Holes in BaCuSeF in P4/nmm was studied in HSE06 + spin-orbit coupling, where its Seebeck coefficient at 300 K (doping 1e+18 per cm³) equals 531 μV/K, its Seebeck coefficient at 300 K (doping 1e+19 per cm³) equals 334 μV/K, its Seebeck coefficient at 300 K (doping 1e+20 per cm³) equals 148 μV/K and its Seebeck coefficient at 300 K (doping 1e+21 per cm³) equals 54 μV/K.